{"compound": "Pt₁₂ScMg₃", "space_group": "P4/mmm, no. 123", "system": "neutral Pt monovacancy (site 2 of 5), supercell size: 32 atoms, reference: pure elements", "method": "DFT (PBEsol)", "defect formation enthalpy ΔHf [eV]": 2.08}